Simulation summary

With r²SCAN, we obtain for the W(Nb) defect in Heusler NbRu2Al (1 of 8 replaced) a substitution energy of 1.33 eV.
Calculations on Sr2Ag2In(100) surface (space group C2/c, #15) (slab thickness = 5.1 Å) with PET-MAD-S 1.6 (machine-learned potential) yield a surface energy of 0.60 J/m².
Calculations on ZrTiNb2Mn8 (space group P3m1, #156) with r²SCAN yield a calculated band gap of 0.00 eV.
Calculations on the H(F) defect in SrPO3F (space group P21/c, #14) (1 of 4 replaced) with r²SCAN yield a substitution energy of 3.83 eV.